BaCa2Si6 (R-3)
functional: GGA-PBEsol
near-Fermi-level density of states (DOS, window half-width ≈ 0.4 eV): 0.226 states/eV per atom
shear modulus (VRH average): 36.59 GPa
VRH-averaged elastic modulus E: 91.73 GPa
frequency of the highest optical mode at Γ in the computed cell: 426.7 cm⁻¹
alloy formation enthalpy from the P-3m1 parent compounds BaSi2 and CaSi2: 14.51 meV atom⁻¹
Voigt-Reuss-Hill Poisson ratio ν_VRH: 0.254